DFT results

Q: What does LDA give for an isolated sheet of Bi2AsSb3Se4Te5?
A: The calculated band gap is 0.49 eV.

Task: estimate the PBE result for Sc2AlN3 (C2/m).
Answer: calculated band gap 0.44 eV

Task: estimate the PBE result for Co2Pt3Si10 (I4/mmm) (remark: doubtful: it includes the strain energy of another functional's geometry).
Answer: formation enthalpy -0.44 eV atom⁻¹

Q: What does PBEsol give for Ga5P2As3 (Imm2) (uniaxially strained by +2% along [010])?
A: The longest Ga–neighbour distance in the first coordination sphere is 2.468 angstrom and the average transverse strain is -0.467 %.